Relaxed structures from a DFT study of W substituting for Al at the Σ3 (112)[1-10] symmetric tilt grain boundary in L12 Al3Sc

They can include metastable forms and reference structures, such as a clean host or a free molecule. Learned potentials proposed many of the starting structures, and made any amorphous part.

A periodic cell (Al179Sc60W), relaxed in r2SCAN with the first 40 atoms held:
240
Lattice="11.5587 7.0782 0 -11.5587 7.0782 0 0 0 25.6101" pbc="T T T"
Sc 0 2.244 0.125
Sc 0 9.322 0.125
Al -7.167 4.613 0.354
Al -4.392 4.613 0.354
Al 4.392 4.613 0.354
Al 7.167 4.613 0.354
Al -1.486 4.699 0.416
Al 1.485 4.699 0.416
Al -1.486 11.777 0.416
Al 1.485 11.777 0.416
Sc -2.957 2.21 0.86
Sc 2.957 2.21 0.86
Al -5.78 9.195 0.866
Al 5.779 9.195 0.866
Sc -2.957 9.288 0.86
Sc 2.957 9.288 0.86
Al -10.169 7.025 1.826
Al -1.39 7.025 1.826
Al 1.39 7.025 1.826
Al 10.169 7.025 1.826
Al -7.186 6.944 1.862
Al -4.374 6.944 1.862
Al 4.373 6.943 1.862
Al 7.185 6.943 1.862
Al -5.78 4.835 23.697
Sc -2.883 4.805 23.654
Sc 2.883 4.805 23.654
Al 5.779 4.835 23.697
Sc -2.883 11.883 23.654
Sc 2.883 11.883 23.654
Al 0 4.733 23.753
Al 0 11.811 23.753
Al -9.997 7.127 24.718
Al -1.562 7.127 24.718
Al 1.562 7.127 24.718
Al 9.997 7.127 24.718
Al -7.208 7.172 24.718
Al -4.351 7.172 24.718
Al 4.351 7.172 24.718
Al 7.208 7.172 24.718
Al -2.901 4.573 2.748
Al 2.902 4.566 2.749
Al 2.899 11.645 2.747
Sc -5.781 4.558 2.778
Sc -0.001 4.612 2.777
Sc 5.781 4.562 2.791
Al -2.902 11.648 2.752
Sc -0.001 11.69 2.782
Al -1.425 2.216 3.414
Al 1.423 2.218 3.414
Al -1.424 9.294 3.416
Al 1.426 9.293 3.414
Al -7.224 9.275 3.473
Al -4.337 9.278 3.478
Al 4.338 9.271 3.474
Al 7.223 9.277 3.472
Sc -8.677 6.959 4.357
Al -5.782 6.958 4.356
Sc -2.885 6.969 4.369
Al 0.002 6.975 4.353
Sc 2.89 6.954 4.367
Al 5.784 6.96 4.36
Sc 8.676 6.963 4.362
Al -0.002 14.054 4.356
Al -7.224 4.605 5.232
Al -4.334 4.61 5.231
Al -1.444 4.618 5.225
Al 1.442 4.612 5.224
Al 4.335 4.597 5.242
Al -1.45 11.693 5.24
Al 1.446 11.693 5.229
Al 7.222 4.609 5.264
Sc -0.008 2.245 5.983
Al 2.88 2.247 5.989
Al -2.885 2.252 5.986
Sc -5.78 9.312 6.013
Al -2.885 9.331 6.012
Sc 0.008 9.324 5.976
Al 2.887 9.323 5.991
Sc 5.782 9.308 5.999
Al -7.232 6.946 6.862
Al 4.347 6.928 6.878
Al -10.118 6.956 6.871
Al -4.331 6.956 6.868
Al -1.429 6.956 6.871
Al 1.447 6.952 6.872
Al 7.237 6.953 6.867
Al 10.112 6.959 6.892
Al -5.779 4.58 7.758
Sc -2.895 4.607 7.769
Al 0.001 4.611 7.753
Sc 2.892 4.596 7.772
Sc -2.878 11.68 7.796
Al 0.008 11.682 7.773
Sc 2.896 11.676 7.772
Al 5.813 4.548 7.921
Al -1.431 2.237 8.481
Al 1.431 2.233 8.472
Al -7.246 9.279 8.469
Al -1.41 9.303 8.468
Al 1.446 9.307 8.473
Al 4.337 9.287 8.47
Al 7.245 9.282 8.475
Al -4.356 9.364 8.536
Sc -5.781 6.942 9.336
Al -8.654 6.946 9.38
Al 2.906 6.939 9.39
Sc 5.789 6.942 9.369
Al -2.906 6.962 9.377
Sc 0.013 6.976 9.407
Sc 0.009 14.057 9.412
Al 8.634 6.883 9.463
Al -1.489 4.705 10.38
Al 1.528 4.707 10.396
Al 1.502 11.777 10.384
Al 4.428 4.623 10.505
W 7.174 4.614 10.493
Al -7.192 4.662 10.489
Al -4.353 4.671 10.497
Al -1.606 11.808 10.488
Sc 2.854 2.258 10.839
Sc 2.892 9.348 10.847
Al -5.793 9.39 10.842
Sc -2.871 9.356 10.847
Sc -2.868 2.285 10.852
Al 0.002 2.356 10.941
Al 5.791 9.33 10.896
Al 0.014 9.455 10.934
Al -9.993 7.037 11.916
Al -7.205 6.999 11.913
Al -4.356 7.007 11.908
Al -1.545 7.031 11.908
Al 1.54 7.044 11.915
Al 4.315 7.023 11.908
Al 7.287 6.968 11.871
Al 10.081 7.082 11.914
Sc 0.015 4.843 12.933
Sc 0.039 11.928 12.956
Al 5.798 4.909 13.079
Al -7.199 9.533 13.142
Al -4.389 9.585 13.097
Al -1.468 2.405 13.223
Al 1.482 2.386 13.22
Al -1.444 9.462 13.214
Al 1.501 9.462 13.22
Al 7.168 9.533 13.159
Al 4.396 9.56 13.162
Sc -2.958 4.884 13.647
Sc -2.931 11.955 13.599
Sc 2.963 4.87 13.668
Al -5.778 4.979 13.651
Sc 2.966 11.957 13.677
Al -10.167 7.141 14.63
Al -1.371 7.14 14.615
Al 1.402 7.137 14.628
Al 10.172 7.145 14.624
Al -4.375 7.231 14.647
Al 4.409 7.195 14.63
Al 7.188 7.187 14.629
Al -7.179 7.225 14.667
Al -2.903 2.507 15.536
Al 2.909 2.52 15.543
Sc -5.775 9.621 15.542
Al -2.9 9.61 15.516
Al 2.91 9.589 15.544
Sc 0.002 2.47 15.585
Sc 0.01 9.548 15.582
Sc 5.781 9.593 15.576
Al -1.42 4.868 16.201
Al 1.422 4.867 16.207
Al 7.235 4.883 16.249
Al -1.418 11.949 16.19
Al 1.426 11.944 16.207
Al -7.216 4.886 16.275
Al -4.338 4.888 16.261
Al 4.335 4.873 16.28
Al -5.779 7.209 17.15
Sc -2.886 7.206 17.136
Al 0.004 7.178 17.147
Sc 2.895 7.194 17.147
Al 5.789 7.192 17.142
Al 0 0.101 17.152
Sc -8.674 7.198 17.16
Sc 8.676 7.199 17.152
Al -1.448 2.463 18.022
Al 1.447 2.466 18.025
Al -1.445 9.542 18.017
Al 1.449 9.537 18.023
Al 4.338 9.547 18.026
Al -7.222 9.553 18.02
Al -4.334 9.553 18.016
Al 7.226 9.55 18.026
Sc -5.778 4.847 18.798
Al -2.883 4.834 18.782
Sc -0.003 4.825 18.775
Al 2.884 4.828 18.78
Sc 5.784 4.845 18.797
Al -2.881 11.906 18.776
Sc 0.003 11.903 18.774
Al 2.884 11.909 18.79
Al -10.119 7.194 19.671
Al -7.228 7.21 19.659
Al -4.328 7.212 19.653
Al -1.44 7.196 19.664
Al 1.442 7.191 19.667
Al 4.329 7.206 19.659
Al 7.233 7.207 19.658
Al 10.12 7.194 19.667
Al 0 9.541 20.547
Al -5.777 9.569 20.545
Sc -2.893 2.474 20.565
Al -0.001 2.466 20.552
Sc 2.892 2.473 20.564
Sc 2.894 9.549 20.564
Sc -2.892 9.551 20.561
Al 5.78 9.569 20.551
Al -1.433 4.839 21.28
Al 1.431 4.838 21.281
Al -7.228 4.863 21.274
Al -4.328 4.864 21.271
Al 4.33 4.861 21.273
Al 7.233 4.861 21.27
Al -1.432 11.914 21.279
Al 1.432 11.915 21.281
Sc -5.777 7.212 22.137
Sc 5.781 7.209 22.136
Sc -0.001 0.1 22.208
Al -8.655 7.205 22.188
Al -2.902 7.205 22.184
Sc 0 7.177 22.207
Al 2.904 7.204 22.186
Al 8.656 7.205 22.186
Al -1.493 2.385 23.176
Al 1.493 2.384 23.177
Al -1.494 9.463 23.175
Al 1.495 9.461 23.177
Al -7.202 9.496 23.287
Al -4.359 9.496 23.281
Al 4.359 9.495 23.286
Al 7.198 9.496 23.284

A slab (Al179Sc60W, net moment 0.8 μB), relaxed in r2SCAN with the first 40 atoms held:
240
Lattice="11.5587 7.0782 0 -11.5587 7.0782 0 0 0 37.88" pbc="T T F"
Sc -2.837 4.815 17.928
Sc 2.929 4.818 17.918
Sc -2.837 11.892 17.928
Sc 2.929 11.896 17.918
Al -5.735 4.847 17.97
Al 0.047 4.75 18.023
Al 5.824 4.847 17.97
Al 0.047 11.828 18.023
Al -9.948 7.14 18.99
Al -1.516 7.138 18.99
Al 1.611 7.14 18.99
Al 10.043 7.139 18.99
Al -7.164 7.185 18.992
Al -4.304 7.18 18.992
Al 4.395 7.185 18.992
Al 7.255 7.18 18.992
Sc 0.047 2.251 20.009
Sc 0.047 9.329 20.009
Al -7.126 4.617 20.231
Al -4.346 4.615 20.234
Al 4.433 4.617 20.231
Al 7.213 4.615 20.234
Al -1.445 4.704 20.295
Al 1.534 4.707 20.292
Al -1.445 11.782 20.295
Al 1.534 11.785 20.292
Sc -2.911 2.212 20.728
Sc 2.998 2.212 20.741
Al -5.736 9.197 20.747
Al 5.823 9.198 20.747
Sc -2.911 9.29 20.728
Sc 2.998 9.29 20.741
Al -7.139 6.947 21.748
Al 4.42 6.946 21.748
Al -10.132 7.026 21.709
Al -1.352 7.026 21.714
Al 1.427 7.026 21.709
Al 10.207 7.026 21.714
Al -4.331 6.947 21.751
Al 7.228 6.947 21.751
Al -2.559 7.114 6.483
Al 9.001 7.113 6.481
Al 0.109 0.63 6.586
Al 0.11 7.705 6.583
Al -5.489 7.106 6.699
Al 6.061 7.11 6.699
Al 1.721 2.564 7.124
Al 1.716 9.643 7.125
Al -1.658 2.514 7.182
Al -7.13 9.398 7.237
Al 4.426 9.402 7.235
Al -1.656 9.591 7.182
Al -4.276 9.435 7.282
Al 7.282 9.434 7.282
Sc -0.047 4.974 7.474
Sc -0.05 12.056 7.474
Al -5.761 4.738 7.982
Al 5.8 4.739 7.983
Sc 3.023 4.819 8.019
Sc 3.021 11.898 8.019
Sc -2.985 4.816 8.106
Sc -2.982 11.894 8.106
Al -10.011 7.202 8.794
Al 1.546 7.2 8.794
Al -7.164 7.205 8.935
Al -1.415 7.202 8.917
Al 4.394 7.206 8.936
Al 10.142 7.204 8.917
Al -4.235 7.225 9.044
Al 7.322 7.224 9.042
Sc 0.058 2.497 9.682
Al 2.951 2.455 9.707
Al 2.951 9.534 9.706
Sc 0.058 9.576 9.682
Al -2.844 2.459 9.78
Sc -5.724 9.546 9.846
Al -2.844 9.537 9.78
Sc 5.834 9.545 9.845
Al -1.357 4.869 10.49
Al 1.459 4.876 10.46
Al -1.357 11.948 10.49
Al 1.459 11.955 10.46
Al -7.194 4.841 10.57
Al -4.292 4.839 10.613
Al 4.365 4.842 10.57
Al 7.268 4.839 10.613
Al 0.063 0.139 11.379
Sc -8.628 7.207 11.429
Al 0.063 7.217 11.379
Sc 2.93 7.206 11.429
Al -5.739 7.195 11.454
Sc -2.831 7.193 11.477
Al 5.82 7.195 11.454
Sc 8.727 7.193 11.476
Al 1.485 2.496 12.231
Al 1.486 9.574 12.232
Al -1.378 2.487 12.253
Al -7.184 9.548 12.297
Al -4.282 9.548 12.312
Al 4.375 9.548 12.297
Al 7.276 9.547 12.312
Al -1.377 9.565 12.253
Sc -5.737 4.84 13.089
Al -2.826 4.825 13.088
Al 2.92 4.835 13.066
Sc 5.822 4.84 13.09
Sc 0.051 4.855 13.052
Al -2.826 11.904 13.088
Sc 0.051 11.933 13.052
Al 2.92 11.913 13.065
Al -10.071 7.217 13.928
Al -7.194 7.212 13.937
Al -1.384 7.216 13.943
Al 1.488 7.217 13.93
Al 4.365 7.213 13.937
Al 10.174 7.215 13.943
Al -4.278 7.212 13.951
Al 7.281 7.213 13.951
Sc -2.842 2.479 14.847
Al 0.048 2.48 14.798
Sc 2.936 2.483 14.833
Al -5.734 9.572 14.82
Sc -2.841 9.557 14.847
Al 0.048 9.559 14.798
Sc 2.936 9.562 14.834
Al 5.824 9.572 14.82
Al -7.185 4.869 15.548
Al 1.478 4.852 15.547
Al 4.373 4.869 15.547
Al 1.478 11.931 15.547
Al -1.383 4.849 15.555
Al -4.281 4.866 15.555
Al 7.278 4.866 15.555
Al -1.383 11.928 15.555
Sc -5.735 7.218 16.415
Sc 5.824 7.219 16.416
Sc 0.047 0.117 16.474
Al -8.611 7.219 16.455
Al -2.857 7.215 16.465
Sc 0.048 7.195 16.476
Al 2.948 7.218 16.454
Al 8.702 7.215 16.464
Al 1.543 2.396 17.449
Al -1.448 2.395 17.455
Al -1.449 9.473 17.457
Al 1.544 9.474 17.451
Al -7.156 9.507 17.556
Al -4.309 9.503 17.573
Al 4.402 9.506 17.56
Al 7.251 9.504 17.575
Al -2.859 4.578 22.624
Al 2.941 4.576 22.618
Al -2.859 11.652 22.625
Sc 0.043 11.688 22.649
Al 2.941 11.65 22.622
Sc -5.744 4.57 22.662
Sc 0.046 4.611 22.653
Sc 5.817 4.566 22.66
Al -1.389 2.222 23.29
Al 1.464 2.216 23.289
Al -4.298 9.275 23.345
Al -1.384 9.297 23.289
Al 1.467 9.296 23.293
Al 7.265 9.284 23.349
Al -7.187 9.282 23.374
Al 4.379 9.287 23.358
Sc -8.637 6.967 24.232
Al 0.037 6.981 24.223
Sc 2.933 6.97 24.239
Al 5.828 6.978 24.227
Al 0.035 14.058 24.224
Al -5.739 6.964 24.253
Sc -2.844 6.969 24.264
Sc 8.711 6.969 24.262
Al -7.179 4.623 25.121
Al -4.29 4.609 25.101
Al -1.399 4.609 25.088
Al 1.497 4.598 25.093
Al 4.38 4.614 25.105
Al 7.265 4.623 25.107
Al -1.397 11.689 25.085
Al 1.49 11.687 25.1
Al -2.844 2.236 25.895
Sc 0.036 2.245 25.85
Sc -5.709 9.329 25.878
Al -2.837 9.313 25.91
Sc 0.031 9.326 25.865
Al 2.93 9.32 25.918
Sc 5.831 9.332 25.883
Al 2.968 2.215 26.017
Al -10.114 6.958 26.724
Al 1.449 6.973 26.727
Al 4.434 6.965 26.734
Al -7.142 7.035 26.781
Al -4.286 6.961 26.802
Al -1.395 6.961 26.79
Al 7.268 6.964 26.794
Al 10.169 6.965 26.78
Sc -2.836 4.569 27.543
Sc -2.826 11.658 27.533
Al 0.029 4.574 27.639
Sc 2.923 4.649 27.595
Al 0.034 11.665 27.639
Sc 2.93 11.706 27.618
Al 5.822 4.544 27.671
Al -5.724 4.609 27.653
Al -1.358 2.226 28.438
Al 1.53 2.276 28.426
Al 1.448 9.347 28.448
W -7.164 9.36 28.435
Al -4.353 9.323 28.453
Al -1.386 9.307 28.453
Al 7.261 9.316 28.455
Al 4.425 9.358 28.451
Al -8.606 7.176 28.947
Al 2.946 7.117 29.001
Al -2.846 6.884 29.317
Sc 0.087 6.946 29.345
Al 8.73 6.869 29.302
Sc -5.792 6.973 29.416
Sc 5.801 6.975 29.363
Sc 0.105 14.02 29.355
Al 4.498 4.497 30.054
Al -7.064 4.482 30.189
Al -4.25 4.538 30.18
Al 1.366 4.513 30.195
Al -1.424 4.554 30.177
Al 7.338 4.578 30.156
Al 1.344 11.541 30.191
Al -1.415 11.612 30.169
Al -5.656 9.45 30.81
Sc -2.82 2.108 30.904
Sc 2.975 2.114 30.897
Al 0.037 2.32 30.872
Sc -2.832 9.208 30.928
Sc 2.942 9.18 30.94
Al 0.015 9.386 30.914
Al 5.87 9.418 30.93
Al -8.67 6.206 31.343
Al 3.001 6.206 31.404

A slab (Al179Sc60W, net moment 0.3 μB), relaxed in r2SCAN with the first 40 atoms held:
240
Lattice="11.5587 7.0782 0 -11.5587 7.0782 0 0 0 37.88" pbc="T T F"
Sc -2.837 4.815 17.928
Sc 2.929 4.818 17.918
Sc -2.837 11.892 17.928
Sc 2.929 11.896 17.918
Al -5.735 4.847 17.97
Al 0.047 4.75 18.023
Al 5.824 4.847 17.97
Al 0.047 11.828 18.023
Al -9.948 7.14 18.99
Al -1.516 7.138 18.99
Al 1.611 7.14 18.99
Al 10.043 7.139 18.99
Al -7.164 7.185 18.992
Al -4.304 7.18 18.992
Al 4.395 7.185 18.992
Al 7.255 7.18 18.992
Sc 0.047 2.251 20.009
Sc 0.047 9.329 20.009
Al -7.126 4.617 20.231
Al -4.346 4.615 20.234
Al 4.433 4.617 20.231
Al 7.213 4.615 20.234
Al -1.445 4.704 20.295
Al 1.534 4.707 20.292
Al -1.445 11.782 20.295
Al 1.534 11.785 20.292
Sc -2.911 2.212 20.728
Sc 2.998 2.212 20.741
Al -5.736 9.197 20.747
Al 5.823 9.198 20.747
Sc -2.911 9.29 20.728
Sc 2.998 9.29 20.741
Al -7.139 6.947 21.748
Al 4.42 6.946 21.748
Al -10.132 7.026 21.709
Al -1.352 7.026 21.714
Al 1.427 7.026 21.709
Al 10.207 7.026 21.714
Al -4.331 6.947 21.751
Al 7.228 6.947 21.751
Al 9.04 7.093 6.446
Al -2.594 7.113 6.497
Al 0.12 0.64 6.6
Al 6.167 6.801 6.635
Al 0.112 7.669 6.602
Al -5.44 7.078 6.682
Al 1.771 2.543 7.122
Al 1.741 9.602 7.129
Al -1.674 2.499 7.174
Al -1.664 9.56 7.188
Al 7.259 9.274 7.267
Al 4.446 9.377 7.26
Al -7.047 9.537 7.252
Al -4.361 9.526 7.279
Sc -0.052 12.039 7.444
Sc -0.047 4.939 7.465
Sc 3.09 4.853 7.949
Al -5.784 4.757 8.005
Sc 3.002 11.871 8.043
W 5.821 4.689 8.136
Sc -3.006 4.78 8.091
Sc -3.012 11.882 8.075
Al -10.019 7.177 8.794
Al 1.565 7.189 8.809
Al 4.512 7.129 8.932
Al -7.188 7.209 8.863
Al -1.404 7.17 8.915
Al 10.109 7.193 8.909
Al -4.211 7.219 9.022
Al 7.232 7.128 9.056
Sc 0.055 2.476 9.664
Al 2.953 2.458 9.69
Al 2.964 9.504 9.705
Sc 0.064 9.565 9.673
Al -2.856 2.427 9.763
Al -2.833 9.519 9.785
Sc -5.724 9.516 9.871
Sc 5.837 9.57 9.851
Al 1.485 4.867 10.436
Al -1.353 4.848 10.474
Al 4.422 4.859 10.525
Al -1.386 11.931 10.489
Al 1.449 11.95 10.466
Al -4.286 4.839 10.612
Al 7.213 4.839 10.576
Al -7.2 4.851 10.579
Al 0.059 0.126 11.37
Sc -8.628 7.212 11.411
Al 0.066 7.204 11.372
Sc 2.932 7.202 11.434
Al -5.737 7.18 11.457
Sc -2.829 7.185 11.47
Al 5.816 7.203 11.467
Sc 8.726 7.188 11.485
Al -1.375 2.484 12.244
Al 1.478 2.489 12.221
Al 1.486 9.57 12.228
Al 4.369 9.549 12.293
Al 7.281 9.545 12.306
Al -7.192 9.562 12.294
Al -4.271 9.557 12.317
Al -1.372 9.553 12.252
Sc 0.057 4.852 13.045
Sc 0.044 11.93 13.048
Sc -5.736 4.836 13.092
Al -2.822 4.82 13.083
Al 2.925 4.835 13.054
Sc 5.822 4.843 13.12
Al -2.834 11.9 13.079
Al 2.916 11.916 13.061
Al -10.072 7.217 13.923
Al -7.195 7.214 13.932
Al -4.279 7.211 13.947
Al -1.384 7.212 13.939
Al 1.489 7.215 13.929
Al 4.364 7.215 13.942
Al 10.174 7.214 13.943
Al 7.281 7.214 13.955
Sc -2.84 2.478 14.845
Al 0.049 2.478 14.788
Sc 2.935 2.486 14.824
Al -5.735 9.569 14.823
Sc -2.839 9.557 14.844
Al 0.047 9.556 14.795
Sc 2.934 9.563 14.836
Al 5.824 9.572 14.821
Al 1.475 4.849 15.547
Al -7.186 4.869 15.546
Al 1.476 11.93 15.546
Al -1.381 4.847 15.553
Al -4.28 4.864 15.553
Al 4.374 4.868 15.553
Al 7.275 4.862 15.562
Al -1.381 11.926 15.555
Sc -5.735 7.217 16.412
Sc 5.824 7.218 16.417
Sc 0.047 0.117 16.475
Al -8.612 7.22 16.453
Al -2.856 7.215 16.464
Sc 0.046 7.194 16.476
Al 2.947 7.219 16.455
Al 8.703 7.215 16.463
Al 1.544 2.397 17.446
Al -1.45 2.395 17.457
Al -1.448 9.473 17.452
Al 1.545 9.473 17.453
Al -7.156 9.506 17.553
Al -4.309 9.503 17.564
Al 4.403 9.507 17.56
Al 7.249 9.504 17.573
Al -2.857 4.577 22.625
Al 2.944 4.575 22.624
Al -2.857 11.655 22.625
Al 2.944 11.652 22.624
Sc -5.739 4.564 22.656
Sc 0.046 4.616 22.652
Sc 5.819 4.564 22.657
Sc 0.046 11.694 22.651
Al -1.382 2.222 23.289
Al 1.465 2.22 23.291
Al -4.29 9.28 23.349
Al -1.382 9.301 23.289
Al 1.465 9.298 23.291
Al 7.268 9.28 23.35
Al -7.175 9.281 23.355
Al 4.384 9.281 23.355
Sc -8.63 6.974 24.237
Al -5.73 6.966 24.233
Al 0.036 6.985 24.223
Sc 2.929 6.974 24.237
Al 5.828 6.966 24.233
Al 0.036 14.063 24.223
Sc -2.843 6.972 24.262
Sc 8.715 6.972 24.262
Al -7.178 4.61 25.111
Al -4.293 4.611 25.101
Al -1.399 4.612 25.089
Al 1.488 4.613 25.101
Al 4.381 4.611 25.111
Al 7.265 4.611 25.101
Al -1.399 11.69 25.089
Al 1.488 11.691 25.101
Al -2.841 2.235 25.895
Sc 0.035 2.25 25.861
Al 2.933 2.244 25.915
Sc -5.723 9.32 25.879
Al -2.841 9.313 25.896
Sc 0.035 9.328 25.861
Al 2.933 9.321 25.915
Sc 5.836 9.32 25.879
Al -10.111 6.968 26.728
Al -7.14 6.963 26.731
Al 1.448 6.968 26.729
Al 4.419 6.963 26.732
Al -4.29 6.959 26.797
Al -1.398 6.962 26.791
Al 7.269 6.959 26.797
Al 10.16 6.963 26.791
Sc -2.844 4.563 27.541
Sc -2.844 11.642 27.541
Al -5.717 4.586 27.65
Al 0.028 4.588 27.639
Sc 2.933 4.628 27.608
Al 5.842 4.586 27.65
Al 0.028 11.666 27.64
Sc 2.933 11.706 27.608
Al 1.449 2.274 28.44
Al -7.139 9.352 28.442
Al 1.449 9.352 28.44
Al 4.42 9.352 28.442
Al -1.379 2.227 28.45
Al -4.306 9.303 28.456
Al -1.38 9.305 28.45
Al 7.253 9.303 28.456
Al -8.625 7.114 28.991
Al 2.934 7.113 28.992
Al -2.844 6.848 29.33
Al 8.715 6.848 29.33
Sc -5.774 6.954 29.366
Sc 0.089 6.953 29.364
Sc 5.785 6.954 29.366
Sc 0.089 14.031 29.363
Al -7.057 4.49 30.185
Al -4.261 4.541 30.177
Al -1.426 4.542 30.18
Al 1.365 4.492 30.178
Al 4.501 4.491 30.185
Al 7.298 4.542 30.177
Al -1.426 11.621 30.18
Al 1.365 11.57 30.178
Sc -2.841 2.107 30.911
Sc 2.938 2.116 30.923
Al 0.013 2.339 30.922
Sc -2.841 9.186 30.911
Sc 2.938 9.194 30.923
Al -5.701 9.417 30.928
Al 0.013 9.418 30.923
Al 5.858 9.417 30.928
Al -8.632 6.219 31.403
Al 2.927 6.219 31.404
